Simulation summary

Within r2SCAN+rVV10, LaPtAu [P-62m] is found to have a bulk modulus of 112 GPa.
Within G0W0 from r2SCAN, CsTaS3 [P63mc] (start: r²SCAN) is found to have a lowest direct E_g^QP (G0W0 from r2SCAN) of 1.50 eV and a lowest direct bandgap relative to the fundamental bandgap (one-shot GW from r2SCAN) of 0.00 eV.
CdP8Te [P2] was studied in r2SCAN+rVV10, where its modulus of rigidity equals 16 GPa and its Young's modulus equals 40 GPa.
Within r2SCAN, double perovskite Ba₂LuIrO₆ is found to have a largest local moment of 0.84 μB, a magnetic polarization J of 0.16 T, a spin polarization ratio at the Fermi energy (absolute value) of 100 % and an E(lowest non-FM order) − E(FM) of 48 meV per magnetic atom.
Within r2SCAN, ScPdZn₂ [Cmcm, #63] is found to have a modulus of rigidity of 24 GPa and a Young's modulus of 68 GPa.
SrNiGe [Pnma, #62] was studied in r2SCAN, where its density equals 5.38 g/cm³, its energy relative to the most stable decomposition products equals -32 meV per atom, its E_coh equals 3.99 eV atom⁻¹ and its density of states at the Fermi level equals 0.54 per eV per atom.
CuCrO₄ [C2/c, #15] was studied in r2SCAN+U, where its density equals 3.43 g/cm³ and its energy relative to the most stable decomposition products equals 39 meV per atom.
Within r2SCAN, ThGe₂O₆ [C2/m, #12] is found to have a high-frequency dielectric constant ε_∞ (r2SCAN) of 3.86.